Simulation summary

Formula  Symmetry  System  expt.  Method  Remark  Heat of formation [eV atom⁻¹]
orthorhombic Mo$_{2}$ZrHfO$_{8}$  C222, #21  -  -  DFT (r2SCAN)  -  -2.77
rhombohedral AlScLu$_{2}$O$_{6}$  R-3, #148  R-3 chemical order, 36% hetero-pairs  -  DFT-PBEsol  -  -3.39
rhombohedral Pb$_{6}$C$_{5}$Ge  R3, #146  -  -  r²SCAN+rVV10  doubtful: it includes the strain energy of another functional's geometry  1.31
tetragonal Ni$_{6}$PtMn  P4/mmm, #123  -  -  DFT-PBE  -  -0.08
trigonal MoTa$_{3}$S$_{7}$Se  P3m1, #156  -  -  rev-vdW-DF2  doubtful: it includes the strain energy of another functional's geometry  -1.11
L12 NiFe$_{3}$  -  -  -  PET-OMat-S (machine-learned potential)  -  0.05
HfPtSi  Pnma  -  -  DFT-PBEsol  -  -1.18
tetragonal Ru$_{4}$GeP  P4mm, #99  -  -  DFT (r2SCAN)  -  -0.11
trigonal SnWS$_{3}$Se  P3m1, #156  -  -  DFT (LDA)  -  -0.45
orthorhombic MnTlGeO$_{4}$  Pnma, #62  -  -  PBE+U  -  -1.71
hexagonal AgNi  P6$_{3}$/mmc, #194  -  -  DFT-PBEsol  -  0.29
δ1-molybdenum mononitride  -  -  MoN (phase not stated): formation enthalpy = -70 kJ/mol, or -0.363 eV/atom  PET-OMAD-S (machine-learned potential)  doubtful: it includes the strain energy of another functional's geometry  -0.53
trigonal ordered In$_{0.5}$Ga$_{0.5}$N  P3m1, #156  -  -  DFT-PBEsol  -  -0.22
trigonal Sn$_{2}$K$_{2}$CS  P3m1, #156  -  -  PET-MAD-S 1.6 (machine-learned potential)  -  0.03
orthorhombic Ti$_{2}$MoNbSi$_{4}$  Pmm2, #25  -  -  DFT-PBE  doubtful: it includes the strain energy of another functional's geometry  -0.39
hexagonal Fe$_{13}$Tm$_{3}$B$_{2}$  P6/mmm, #191  -  -  DFT-PBE  -  -0.19